Simulation summary

r2SCAN+U run on CrPaAsO6 (#163) finished: states at the Fermi level per eV per atom of its element (Cr 3d) = 0.11, states at the Fermi level per eV per atom of its element (Pa 6d) = 0.017, states at the Fermi level per eV per atom of its element (Pa 5f) = 0.063, states at the Fermi level per eV per atom of its element (As 4s) = 0.17, states at the Fermi level per eV per atom of its element (As 4p) = 0.002, states at the Fermi level per eV per atom of its element (O 2p) = 0.048